Simulation summary

the Σ11 (113)[1-10] symmetric tilt grain boundary in fcc Cu | DFT-r2SCAN | nearest-neighbor Cu-Cu distance (shortest) 2.39 Å